First-principles data

At the B3LYP-D4/C-PCM level, the fourth transition state in the aqueous cleavage of the Si-O bond of SiF3-OH by water (3 further explicit waters, in pure water, associative path; at this point: Si-O breaks) shows a d(Si–O) for the bond to the leaving group of 2.534 Å and a magnitude of the imaginary frequency ν‡ of 48 cm^-1.